Sc₂Pd₂Ga(100) [Immm, no. 71] (film 8.5 angstroms in thickness) was studied in BEEF-vdW, where its density of states within about 0.2 eV of the Fermi level equals 0.796 states/eV per atom. Within r2SCAN+SOC, Hf₄Ru₅Sn(110) [P4/mmm, no. 123] (film 9.1 angstroms in thickness) (remark: doubtful) is found to have a density of states within about 0.2 eV of the Fermi level of 0.552 states/eV per atom. The (001) surface of MnFeGe [Pnma] (11.2 Å film) was studied in HSE, where its density of states within about 0.2 eV of the Fermi level equals 0.320 states/eV per atom, its spin polarisation near the Fermi level equals -25.39 % and its largest spin moment on one atom equals 3.945 μB. Within r²SCAN, the (100) surface of TaNbSe8 [P422] (11.8 Å film) is found to have a density of states within about 0.2 eV of the Fermi level of 0.399 states/eV per atom. The (010) surface of Sr8MgIn2 [Immm] (9.6 Å film) was studied in GGA-PBEsol, where its density of states within about 0.2 eV of the Fermi level equals 0.874 states/eV per atom. Within optB88-vdW, Ca₂Pt₂In(100) [C2/c, no. 15] (film 19.3 angstroms in thickness) is found to have a density of states within about 0.2 eV of the Fermi level of 0.443 states/eV per atom. TiAu₄(101) [I4/m, no. 87] (film 6.7 angstroms in thickness) was studied in r²SCAN, where its density of states within about 0.2 eV of the Fermi level equals 0.667 states/eV per atom. Within r²SCAN, Rb₂OsCl₄Br₂ [I4/mmm, no. 139] is found to have a density of states within about 0.2 eV of the Fermi level of 0.461 states/eV per atom, a spin polarisation near the Fermi level of -100 % and a largest spin moment on one atom of 1.539 μB. Within GGA-PBEsol, YAuSi(11-20) [P-6m2, no. 187] (film 8.5 angstroms in thickness) is found to have a density of states within about 0.2 eV of the Fermi level of 0.685 states/eV per atom. Within mBEEF, LaBi₂Sb₂ [Cmcm, no. 63] is found to have a density of states within about 0.2 eV of the Fermi level of 0.473 states/eV per atom. Within r²SCAN, Sc₂TiAs₃(110) [I4/mmm, no. 139] (film 8.0 angstroms in thickness) is found to have a density of states within about 0.2 eV of the Fermi level of 0.368 states/eV per atom. ordered InP₀.₂As₀.₈(100) [I4/mmm, no. 139] (film 7.9 angstroms in thickness) was studied in r2SCAN+SOC (remark: doubtful), where its density of states within about 0.2 eV of the Fermi level equals 0.406 states/eV per atom.